First-principles data

Within r2SCAN molecular dynamics, the recoil ejection of SiH2 from the surface of (111)-oriented Si slab with one Si-H bond per top atom, to which 1.7 HCl per nm² is then added (COM kick to SiH2 along the outward normal, E_recoil = 6.658 eV, 2 Si-Si bonds to slab, group's Si at depth 0.93 Å from topmost atom, A_cell = 1.15 nm², T = 0 K, one run) is found to have a largest displacement in the slab (as the SiH2 comes clear) of 0.63 Å.